First-principles data

crystal; space group; case; method; remark; result
VNi; Pm-3m; -; PBEsol; -; "near-Fermi-level density of states (DOS, window half-width ≈ 0.2 eV) 1.703 states/eV per atom; Fermi velocity averaged over the Fermi surface 2.643 10⁵ m/s; electron spin polarization in an energy window around E_F 6.70 %; maximum atom-resolved spin moment 0.749 μB"
RbAcSe2; P63/mmc; on the lattice of RbAcTe2; r²SCAN+D4; -; computed VBM–CBM gap 2.74 eV
AlB2N3; I-4m2, #119; at p = 3 GPa; GW (G₀W₀@HSE06); -; computed VBM–CBM gap 5.08 eV
AgIn2AsS2; I-4m2, #119; -; r2SCAN; doubtful: the gap is so narrow that the bands may be inverted; effective mass of electrons 0.05 m0